Simulation summary

crystal	space group	case	method	result
ordered In0.5Al0.5P	P-4m2, no. 115	P-on-Al antisite defect	HSE06	E(+2/+1) - E_VBM 1.10 eV; E_CBM - E(+2/+1) 1.17 eV; E(+1/0) - E_VBM 1.30 eV; E_CBM - E(+1/0) 0.97 eV; E(0/-1) - E_VBM 1.88 eV; E_CBM - E(0/-1) 0.40 eV
Pa3Rh3Sb4	I-43d	interstitial H	DD-RSH-CAM	E(+1/0) - E_VBM 0.25 eV; E_CBM - E(+1/0) 0.48 eV